Simulation summary

Zr5BrCl3 (P3m1) | DFT-r2SCAN | spin polarisation of the current, negative for the minority spin: 0.00 % | lowest plasma frequency of any direction: 0.00 eV | highest plasma frequency of any direction: 2.11 eV | resistivity times mean free path: 56.8 10⁻¹⁶ Ω m² | resistivity times mean free path, along the best axis: 37.9 10⁻¹⁶ Ω m² | root-mean-square Fermi velocity: 3.22 10⁵ m/s
purple plague (Al2Au) | DFT-r2SCAN | spin polarisation of the current, negative for the minority spin: 0.00 % | lowest plasma frequency of any direction: 7.77 eV | highest plasma frequency of any direction: 7.77 eV | resistivity times mean free path: 10.1 10⁻¹⁶ Ω m² | resistivity times mean free path, along the best axis: 10.1 10⁻¹⁶ Ω m² | resistivity times mean free path, along the worst axis: 10.1 10⁻¹⁶ Ω m²
CdHf3N4 (Pm-3m) | DFT-r2SCAN | spin polarisation of the current, negative for the minority spin: 0.00 % | lowest plasma frequency of any direction: 6.37 eV | highest plasma frequency of any direction: 6.37 eV | resistivity times mean free path: 13.2 10⁻¹⁶ Ω m² | resistivity times mean free path, along the best axis: 13.2 10⁻¹⁶ Ω m² | resistivity times mean free path, along the worst axis: 13.2 10⁻¹⁶ Ω m²
Tl2TaNb2S6 (R32) | r²SCAN+rVV10 | spin polarisation of the current, negative for the minority spin: 0.00 % | root-mean-square Fermi velocity: 3.70 10⁵ m/s | lowest plasma frequency of any direction: 0.24 eV | resistivity times mean free path: 42.9 10⁻¹⁶ Ω m² | resistivity times mean free path, along the best axis: 28.7 10⁻¹⁶ Ω m² | highest plasma frequency of any direction: 2.55 eV
AgHg3 (No. 187) | DFT-r2SCAN | spin polarisation of the current, negative for the minority spin: 0.00 % | lowest plasma frequency of any direction: 6.13 eV | highest plasma frequency of any direction: 7.06 eV | resistivity times mean free path: 15.2 10⁻¹⁶ Ω m² | resistivity times mean free path, along the best axis: 14.9 10⁻¹⁶ Ω m² | resistivity times mean free path, along the worst axis: 15.3 10⁻¹⁶ Ω m²
In4Al (I4/m) | r²SCAN+rVV10 | spin polarisation of the current, negative for the minority spin: 0.00 % | root-mean-square Fermi velocity: 14.91 10⁵ m/s | lowest plasma frequency of any direction: 9.88 eV | resistivity times mean free path: 7.7 10⁻¹⁶ Ω m² | resistivity times mean free path, along the best axis: 7.5 10⁻¹⁶ Ω m² | resistivity times mean free path, along the worst axis: 7.8 10⁻¹⁶ Ω m²
CdIn5S8 (No. 216) | r²SCAN+rVV10 | spin polarisation of the current, negative for the minority spin: 0.00 % | root-mean-square Fermi velocity: 5.69 10⁵ m/s | lowest plasma frequency of any direction: 2.76 eV | resistivity times mean free path: 37.6 10⁻¹⁶ Ω m² | resistivity times mean free path, along the best axis: 37.6 10⁻¹⁶ Ω m² | resistivity times mean free path, along the worst axis: 37.6 10⁻¹⁶ Ω m²
Ag2Cu2Sn (No. 11) | r²SCAN+rVV10 | spin polarisation of the current, negative for the minority spin: 0.00 % | root-mean-square Fermi velocity: 10.92 10⁵ m/s | lowest plasma frequency of any direction: 6.28 eV | resistivity times mean free path: 10.9 10⁻¹⁶ Ω m² | resistivity times mean free path, along the best axis: 8.8 10⁻¹⁶ Ω m² | resistivity times mean free path, along the worst axis: 13.8 10⁻¹⁶ Ω m²
S2Te3Y2 (No. 63) | DFT-r2SCAN | spin polarisation of the current, negative for the minority spin: 0.00 % | lowest plasma frequency of any direction: 0.03 eV | highest plasma frequency of any direction: 7.67 eV | resistivity times mean free path: 20.8 10⁻¹⁶ Ω m² | resistivity times mean free path, along the best axis: 13.6 10⁻¹⁶ Ω m² | root-mean-square Fermi velocity: 15.46 10⁵ m/s
As2Lu3Se (No. 71) | DFT-r2SCAN | spin polarisation of the current, negative for the minority spin: 0.00 % | lowest plasma frequency of any direction: 4.21 eV | highest plasma frequency of any direction: 4.67 eV | resistivity times mean free path: 21.6 10⁻¹⁶ Ω m² | resistivity times mean free path, along the best axis: 20.2 10⁻¹⁶ Ω m² | resistivity times mean free path, along the worst axis: 24.1 10⁻¹⁶ Ω m²
GaAl2C (P-3m1) | DFT-r2SCAN | spin polarisation of the current, negative for the minority spin: 0.00 % | lowest plasma frequency of any direction: 2.61 eV | highest plasma frequency of any direction: 6.07 eV | resistivity times mean free path: 23.0 10⁻¹⁶ Ω m² | resistivity times mean free path, along the best axis: 17.8 10⁻¹⁶ Ω m² | resistivity times mean free path, along the worst axis: 55.1 10⁻¹⁶ Ω m²
Ag3HPd (No. 123) | DFT-r2SCAN | spin polarisation of the current, negative for the minority spin: 0.00 % | lowest plasma frequency of any direction: 4.28 eV | highest plasma frequency of any direction: 6.03 eV | resistivity times mean free path: 18.0 10⁻¹⁶ Ω m² | resistivity times mean free path, along the best axis: 15.1 10⁻¹⁶ Ω m² | resistivity times mean free path, along the worst axis: 29.2 10⁻¹⁶ Ω m²
Ca2TiNbO6 (P21/c) | r²SCAN+rVV10 | spin polarisation of the current, negative for the minority spin: 0.00 % | root-mean-square Fermi velocity: 4.12 10⁵ m/s | lowest plasma frequency of any direction: 3.08 eV | resistivity times mean free path: 20.0 10⁻¹⁶ Ω m² | resistivity times mean free path, along the best axis: 18.7 10⁻¹⁶ Ω m² | resistivity times mean free path, along the worst axis: 21.3 10⁻¹⁶ Ω m²
BCu2N (No. 164) | DFT-r2SCAN | spin polarisation of the current, negative for the minority spin: 0.00 % | lowest plasma frequency of any direction: 0.03 eV | highest plasma frequency of any direction: 6.61 eV | resistivity times mean free path: 15.5 10⁻¹⁶ Ω m² | resistivity times mean free path, along the best axis: 10.3 10⁻¹⁶ Ω m² | root-mean-square Fermi velocity: 8.94 10⁵ m/s
Ni20P6Ti3 (No. 160) | DFT-r2SCAN | spin polarisation of the current, negative for the minority spin: 25 % | lowest plasma frequency of any direction: 1.23 eV | highest plasma frequency of any direction: 1.44 eV | resistivity times mean free path: 33.4 10⁻¹⁶ Ω m² | resistivity times mean free path, along the best axis: 28.4 10⁻¹⁶ Ω m² | resistivity times mean free path, along the worst axis: 36.7 10⁻¹⁶ Ω m²
Cu5Te4 (No. 25) | DFT-r2SCAN | spin polarisation of the current, negative for the minority spin: 0.00 % | lowest plasma frequency of any direction: 2.49 eV | highest plasma frequency of any direction: 4.61 eV | resistivity times mean free path: 18.0 10⁻¹⁶ Ω m² | resistivity times mean free path, along the best axis: 13.0 10⁻¹⁶ Ω m² | resistivity times mean free path, along the worst axis: 42.2 10⁻¹⁶ Ω m²